Computed values

* barium gadolinium cobalt oxide BaGd<sub>2</sub>CoO<sub>5</sub> in Immm: PBEsol+DMFT largest screened d-shell local moment in the paramagnetic phase 2.802 μ_B, maximum equal-time d-shell moment 2.846 μ_B
* TaNbS4 in C2/m: PBEsol+DMFT largest screened d-shell local moment in the paramagnetic phase 0.240 μ_B, maximum equal-time d-shell moment 1.693 μ_B, mass enhancement m*/m 1.092
* titanium vanadium selenide Ti<sub>2</sub>VSe<sub>6</sub> in C2/m: PBEsol+DMFT largest screened d-shell local moment in the paramagnetic phase 1.023 μ_B, maximum equal-time d-shell moment 2.007 μ_B, mass enhancement m*/m 1.734
* W-Rh-Pt compound WRhPt in Imm2, (110)-oriented surface, 8.9 Å film: PBEsol+DMFT largest screened d-shell local moment in the paramagnetic phase 0.090 μ_B, maximum equal-time d-shell moment 1.264 μ_B, mass enhancement m*/m 1.056
* Co2FeSi in Fm-3m, Li substituting for Fe, 1 in 8: PBEsol+DMFT largest screened d-shell local moment in the paramagnetic phase 2.547 μ_B, maximum equal-time d-shell moment 2.750 μ_B
* cesium chromium selenide CsCrSe<sub>2</sub> in R3m: PBEsol+DMFT largest screened d-shell local moment in the paramagnetic phase 3.283 μ_B, maximum equal-time d-shell moment 3.475 μ_B
* strontium iron nickel oxide Sr<sub>2</sub>FeNiO<sub>6</sub> in Fm-3m: PBEsol+DMFT largest screened d-shell local moment in the paramagnetic phase 3.231 μ_B, maximum equal-time d-shell moment 3.452 μ_B
* cobalt germanide Co<sub>2</sub>Ge, thin (100)-oriented layer, about 7 Å thick, with Pt for the outermost Co: PBEsol+DMFT largest screened d-shell local moment in the paramagnetic phase 1.021 μ_B, maximum equal-time d-shell moment 1.639 μ_B, mass enhancement m*/m 2.025
* Cu3Au-type CrPt<sub>3</sub>, Hf<sub>Cr</sub> defect, 1 in 8: PBEsol+DMFT largest screened d-shell local moment in the paramagnetic phase 3.625 μ_B, maximum equal-time d-shell moment 3.840 μ_B
* mercury manganese oxide HgMnO<sub>3</sub> in R-3: PBEsol+DMFT largest screened d-shell local moment in the paramagnetic phase 2.931 μ_B, maximum equal-time d-shell moment 3.132 μ_B
* Ni-Co-Cu-In compound Ni<sub>6</sub>Co<sub>2</sub>CuIn<sub>6</sub> in R-3: PBEsol+DMFT largest screened d-shell local moment in the paramagnetic phase 1.760 μ_B, maximum equal-time d-shell moment 1.924 μ_B
* Sr2CoMoO6 in I4/m: PBEsol+DMFT (remark: not the ground state) largest screened d-shell local moment in the paramagnetic phase 2.806 μ_B, maximum equal-time d-shell moment 2.852 μ_B
* hafnium niobium vanadium nitride Hf<sub>2</sub>NbVN<sub>4</sub> in Cm: PBEsol+DMFT largest screened d-shell local moment in the paramagnetic phase 0.443 μ_B, maximum equal-time d-shell moment 1.772 μ_B, mass enhancement m*/m 1.486
* MnFe4Pt4Ni in P4mm, Au substituting for Pt (site 3 of 4), 25% Au: PBEsol+DMFT (remark: not the ground state) largest screened d-shell local moment in the paramagnetic phase 3.714 μ_B, maximum equal-time d-shell moment 3.844 μ_B
* Ca-Pt-In compound CaPtIn<sub>5</sub> in P4/mmm, Co<sub>Pt</sub> defect, 1 in 4: PBEsol+DMFT largest screened d-shell local moment in the paramagnetic phase 0.193 μ_B, maximum equal-time d-shell moment 1.402 μ_B
* Co2NiCu in R3m, (11-20) surface, 4.9 Å film: PBEsol+DMFT largest screened d-shell local moment in the paramagnetic phase 1.389 μ_B, maximum equal-time d-shell moment 1.792 μ_B, mass enhancement m*/m 3.049
* RhCoZnSn in F-43m, (110) surface, 8.6 Å film: PBEsol+DMFT largest screened d-shell local moment in the paramagnetic phase 0.785 μ_B, maximum equal-time d-shell moment 1.489 μ_B, mass enhancement m*/m 2.024
* nickel indium tin oxide NiIn<sub>2</sub>SnO<sub>6</sub> in R3, In<sub>i</sub><sup>×</sup> defect, 40-atom cell: PBEsol+DMFT largest screened d-shell local moment in the paramagnetic phase 1.907 μ_B, maximum equal-time d-shell moment 1.941 μ_B
* Mn-Ag-Zn compound MnAgZn in P4/nmm, V<sub>Zn</sub><sup>×</sup> defect, 24-atom cell: PBEsol+DMFT largest screened d-shell local moment in the paramagnetic phase 3.181 μ_B, maximum equal-time d-shell moment 3.411 μ_B
* Fe2Ga8AlIn in I4/m: PBEsol+DMFT largest screened d-shell local moment in the paramagnetic phase 0.783 μ_B, maximum equal-time d-shell moment 1.845 μ_B, mass enhancement m*/m 1.646
* hexagonal Mn3Ge in P63/mmc: PBEsol+DMFT largest screened d-shell local moment in the paramagnetic phase 3.086 μ_B, maximum equal-time d-shell moment 3.370 μ_B
* lithium iron tin oxide LiFeSn<sub>2</sub>O<sub>6</sub> in C2/c, (001)-oriented surface, 5.5 Å film: PBEsol+DMFT (remark: not the ground state) largest screened d-shell local moment in the paramagnetic phase 4.725 μ_B, maximum equal-time d-shell moment 4.750 μ_B
* Co-Al compound Co<sub>3</sub>Al in Fm-3m, Ir<sub>Co</sub> defect (next to 4 Al and 4 Co), 1 in 24: PBEsol+DMFT largest screened d-shell local moment in the paramagnetic phase 1.600 μ_B, maximum equal-time d-shell moment 1.872 μ_B
* zirconium cobalt germanide Zr<sub>4</sub>Co<sub>7</sub>Ge<sub>6</sub> in Im-3m, Ni<sub>Ge</sub> defect, 1 in 12: PBEsol+DMFT largest screened d-shell local moment in the paramagnetic phase 0.175 μ_B, maximum equal-time d-shell moment 1.432 μ_B